Simulation summary

Formula & Space group & Functional & Result \\
\hline
Ruddlesden-Popper Sr$_3$Fe$_2$O$_6$ & I4/mmm & DFT (r2SCAN) & largest atomic moment 3.57 μB; magnetisation 0.00 T; lead of parallel spins over the best other order -265 meV per magnetic atom \\
rhombohedral BiSbTeSe$_2$ & R3m & r²SCAN+rVV10 & density 6.83 g/cm³; energy above competing phases -3 meV/atom; cohesive energy 2.97 eV/atom \\
MnNiSi2 & P21 & DFT (r2SCAN) & volume 11 Å³/atom \\
orthorhombic Y$_2$CuSe & Cmcm & r²SCAN+rVV10 & density 5.83 g/cm³; energy above competing phases 11 meV/atom; cohesive energy 5.03 eV/atom; states at Fermi level 0.53 per eV per atom \\
Mn4Al3 & C2/m & PBEsol+DMFT at 600 K with a fixed double counting, paramagnetic & paramagnet's gap by DMFT 0.0 eV; instantaneous local moment by DMFT 3.256 μB; lasting local moment by DMFT 2.93 μB \\
211 MAX phase Hf$_2$AlC & - & DFT (r2SCAN) & bulk modulus 145 GPa \\
cubic HfTi$_3$N & Pm$\bar{3}$m & DFT (r2SCAN) & volume 15 Å³/atom \\
orthorhombic CaTa$_2$O$_6$ & Pbcn & hybrid DFT (HSE06) & Young's modulus in HSE06 150 GPa; shear modulus 58.4 GPa; bulk modulus in HSE06 118 GPa \\
DyIrGe2 & Immm & r²SCAN+rVV10 & bulk modulus 140 GPa \\
CuAlSeS & Pmm2 & the RPA on formation and cohesion (on r²SCAN's orbitals) & formation energy by the RPA -0.92 eV per atom; cohesive energy by the RPA 3.82 eV per atom \\
Ta$_3$AlC$_2$ MAX phase & - & DFT (r2SCAN) & shear modulus 170 GPa; Young's modulus 412 GPa \\
monoclinic (NH$_4$)$_2$(HSO$_4$)(H$_2$PO$_4$) & P2$_1$ & r²SCAN+rVV10 & bulk modulus 26 GPa \\